AgScTiS4 in Imma / r²SCAN+rVV10 / total magnetic moment per atom 0.00 μB/atom